Computed values

Crystal & System & Method & Remark & Ti segregation energy relative to the film centre (negative if favourable) [eV per Ti] \\
\hline
vacuum-separated ZrO$_{2}$ ($\bar{1}$11) slab containing 6 cation layers and constructed from the monoclinic structure (space group P21/c) & bare, doped with 1 Ti for Zr per 44 Å² cell, dopants in the second cation layer & r2SCAN on r2SCAN+rVV10 geometries & the same calculation in r2SCAN+rVV10 missed its lab check & 0.007 \\
vacuum-separated HfO$_{2}$ (001) slab containing 6 cation layers and constructed from the monoclinic structure (space group P21/c) & 2×1 cell, bare, doped with 1 Ti for Hf per 53 Å² cell, dopants in the second cation layer & PBEsol on r2SCAN+rVV10 geometries & the same calculation in r2SCAN+rVV10 missed its lab check & -0.138 \\
substrate-free Hf$_{0.5}$Zr$_{0.5}$O$_{2}$ film 6 cation layers thick, cut parallel to the (101) plane of the tetragonal P42/nmc crystal & indexed on a 3.6 × 3.6 × 5.2 Å cell, Hf and Zr in alternate planes, bare, doped with 1 Ti for Hf per 45 Å² cell, dopants in the outermost cation layer & r2SCAN on r2SCAN+rVV10 geometries & the same calculation in r2SCAN+rVV10 missed its lab check; the doped film is only metastable & -0.065 \\